With r2SCAN+rVV10//rev-vdW-DF2, we obtain for the reaction CO2* → CO* + O* on Si-terminated tetragonal MoSi2(112) precovered with 7.3 O per nm² (1.24 nm² cell) (remark: not checked against measurements; the surface itself rearranges; the layer rearranges into a lower form than its reference; the layer has a lower arrangement that the search missed; may include a further rebuilding of the surface) a reaction energy relative to isolated adsorbed species, without coadsorbate interactions of -1.00 eV. Calculations on the reaction O-H* + O-SiH(NMe2)2* → (O)2SiH(NMe2)* + HNMe2 (later ligand exchange; following O-H* + SiH(NMe2)3 → O-SiH(NMe2)2* + HNMe2; the grafted Si is bonded to one O of the surface) on amorphous InGaZnO4 with 6.9 OH/nm² (1.16 nm² cell) with HSE06-D3(BJ)//r2SCAN+rVV10 (remark: not checked against measurements; may be largely strain; one patch of a glass that a learned potential made) yield a reaction energy to the separated products of 1.24 eV, an energy of reaction to the adsorbed products (desorption not included) of 0.58 eV and a desorption energy of the volatile product of 0.65 eV. With rev-vdW-DF2, we obtain for CH2OH* → CHOH* + H* on Al/Sc-terminated Al3Sc(111) (remark: not checked against measurements) a reaction energy relative to isolated adsorbed species, without coadsorbate interactions of -0.12 eV. With r2SCAN+rVV10, we obtain for the reaction O-H* + Ru(EtCp)2 → O-Ru(EtCp)* + EtCpH (Ru(EtCp)2 = bis(ethylcyclopentadienyl)ruthenium) at a full inhibitor layer of acetylacetone (enol) (bound by Hacac + OH* → C5H7O2* + H2O; 2.0 per nm²) on amorphous TiO2 with 4.1 OH/nm² (1.46 nm² cell) (remark: not checked against measurements; one patch of a glass that a learned potential made) a reaction energy with the products still adsorbed, referenced to the separated reactants of 0.94 eV and a net reaction energy with reactants and products at infinite separation of 0.78 eV. With RPBE//rev-vdW-DF2, we obtain for the reaction MoF3* → MoF2* + F* on Si-terminated Mo5Si3(110) (remark: this method puts whole depositions too far uphill) a reaction energy relative to isolated adsorbed species, without coadsorbate interactions of -0.53 eV. Calculations on the elementary step *CH + *O → *C + *OH over Mo(110) with RPBE//rev-vdW-DF2 (remark: not checked against measurements) yield a reaction energy relative to isolated adsorbed species, without coadsorbate interactions of 1.26 eV. With r2SCAN+rVV10//rev-vdW-DF2, we obtain for the reaction Ir(EtCp)* + O* → Ir* + cyclo[C(CH2CH3)(O)CHCHCHCH]* on Ir(211) (remark: this method puts whole depositions too far uphill) a reaction energy relative to isolated adsorbed species, without coadsorbate interactions of 1.06 eV. With rev-vdW-DF2//r2SCAN+rVV10, we obtain for the reaction O-H* + Hf(MeCp)2Me2 → O-Hf(MeCp)Me2* + MeCpH (Hf(MeCp)2Me2 = dimethylbis(methylcyclopentadienyl)hafnium) at a full inhibitor layer of butanethiol (bound by BuSH + OH* → C4H9S* + H2O; 3.3 per nm²), less one molecule per cell, on amorphous HfO2 with 6.7 OH/nm² (1.19 nm² cell) (remark: not checked against measurements; one patch of a glass that a learned potential made; the separated products may be too high) a net reaction energy with reactants and products at infinite separation of -0.37 eV. With r2SCAN+rVV10//rev-vdW-DF2, we obtain for the loss of one H atom from adsorbed CH3CH2C to the Co(0001) surface, leaving CH3CHC* and H* (remark: not checked against measurements) a reaction energy relative to isolated adsorbed species, without coadsorbate interactions of -0.07 eV. Calculations on the reaction SiBr4* → SiBr3* + Br* on Si-terminated ZrSi2(021) (axes c < a < b) with r2SCAN+rVV10//rev-vdW-DF2 (remark: not checked against measurements) yield a reaction energy relative to isolated adsorbed species, without coadsorbate interactions of -2.01 eV. Calculations on the dissociation of adsorbed H2 into 2 H adatoms on Rh(111) at a Cp coverage of 1.3 nm⁻² (1.57 nm² cell) with rev-vdW-DF2 (remark: not checked against measurements; it may split as it lands) yield a reaction energy relative to isolated adsorbed species, without coadsorbate interactions of -0.65 eV. With rev-vdW-DF2//r2SCAN+rVV10, we obtain for the reaction MeSO3H → O3SMe* + H* (by O-H scission, with the H going to the surface's N; MeSO3H = methanesulfonic acid) on bare TiN(100) (1.16 nm² cell) (remark: not checked against measurements; its electronic state is in doubt) a reaction energy with the products still adsorbed, referenced to the separated reactants of -2.11 eV. Calculations on CCHCHCHCC(ads) → CHCHCHC(ads) + C2(ads) on Al3Ti(110) with Al termination with RPBE//rev-vdW-DF2 (remark: not checked against measurements) yield a reaction energy relative to isolated adsorbed species, without coadsorbate interactions of -0.18 eV. Calculations on the reaction WOCl4* + Al* → WOCl3* + AlCl* on W(110) with optB88-vdW//rev-vdW-DF2 (remark: this method puts whole depositions too far uphill) yield a reaction energy relative to isolated adsorbed species, without coadsorbate interactions of -1.14 eV. Calculations on the reaction N-H* + HfCl4 → N-HfCl3* + HCl on amorphous Si3N4 with 4.3 F and 4.3 NH per nm² (1.16 nm² cell) with r2SCAN+rVV10 (remark: not checked against measurements; its edge-sharing tetrahedra may be unusually reactive; one patch of a glass that a learned potential made; the slab has a lower form) yield a reaction energy with the products still adsorbed, referenced to the separated reactants of 0.03 eV, a net reaction energy with reactants and products at infinite separation of 0.36 eV and a ΔE_des (gaseous product) of 0.33 eV. Calculations on the reaction Ni(EtCp)* + O* → Ni* + cyclo[C(CH2CH3)(O)CHCHCHCH]* on Ni(111) with optB88-vdW//rev-vdW-DF2 (remark: this method puts whole depositions too far uphill) yield a reaction energy relative to isolated adsorbed species, without coadsorbate interactions of 1.34 eV. With optB88-vdW//rev-vdW-DF2, we obtain for loss of chlorine to the surface, cyclo[CH(SiCl3)CHCHCHCH]* → cyclo[CH(SiCl2)CHCHCHCH]* + Cl*, on Si-terminated C54-TiSi2(111) (remark: not checked against measurements) a reaction energy relative to isolated adsorbed species, without coadsorbate interactions of -0.37 eV. With r2SCAN+rVV10, we obtain for the reaction Si-O + H2O → Si-OH + H-O of one molecule with one Si-O bond in amorphous ZrSiO4 (at one 1.67 Å bond picked as typical, with the attacked Si bonded to 4 O, and the leaving O to 1 Si and 2 Zr at angles of 126° and 129° to the bond) (remark: this method missed its lab check on reaction energies; a learned potential made the glass; other bonds change too; the search is unsure in glasses with a metal; the attacked bond doesn't fully break) an overall reaction energy from the free gas molecule and guest-free glass to the product (negative if downhill) of 0.03 eV. Calculations on the reaction MoO2Cl2 → MoO2Cl* + Cl* at a full inhibitor layer of ethanol (bound by EtOH → C2H5O* + ½ H2; 5.7 per nm²) on bare Ru(0001) (1.57 nm² cell) with optB88-vdW//r2SCAN+rVV10 (remark: not checked against measurements; the inhibitors move aside, over an unknown barrier) yield a reaction energy with the products still adsorbed, referenced to the separated reactants of -1.73 eV. Calculations on the reaction CHCHCHCO* → CHCHCHC* + O* on Cu(111) with r2SCAN+rVV10//rev-vdW-DF2 (remark: not checked against measurements) yield a reaction energy relative to isolated adsorbed species, without coadsorbate interactions of 0.52 eV. Calculations on the reaction O-H* + (O)2InMe* → (O)3In* + CH4 (later ligand exchange; following O-H* + InMe3 → O-InMe2* + CH4 and then O-H* + O-InMe2* → (O)2InMe* + CH4; the grafted In is bonded to two O of the surface) on amorphous SiO2 with 4.1 OH/nm² (1.45 nm² cell) with HSE06-D3(BJ)//r2SCAN+rVV10 (remark: not checked against measurements; may be largely strain; one patch of a glass that a learned potential made) yield a reaction energy to the separated products of 0.58 eV. Calculations on the reaction cyclo[CCCCHCHCH]* → CCHCHCHCC* on Si-terminated tetragonal WSi2(112) with RPBE//rev-vdW-DF2 (remark: not checked against measurements) yield a reaction energy relative to isolated adsorbed species, without coadsorbate interactions of 1.15 eV. Calculations on the etch step (*Si)SiCl3 → *SiCl + SiCl2(g) (SiCl2 leaving; once the site has reacted with 2 HCl) on Cl-terminated Si0.5Ge0.5(100)-(2×1) surface with one Cl per dimer atom (1.22 nm² cell) with RPBE//r2SCAN+rVV10 (remark: not checked against measurements; includes the strain of a crowded layer; one random arrangement of the alloy) yield a ΔE_rxn before desorption of the products of 0.36 eV. Calculations on the conversion of surface-bound SiClN(C(CH3)(NCH(CH3)2))(CH(CH3)2) to surface-bound SiN(C(CH3)(NCH(CH3)2))(CH(CH3)2) plus one chlorine adatom on the cobalt/silicon-terminated (100) face of CoSi with optB88-vdW//rev-vdW-DF2 (remark: not checked against measurements) yield a reaction energy relative to isolated adsorbed species, without coadsorbate interactions of 0.19 eV.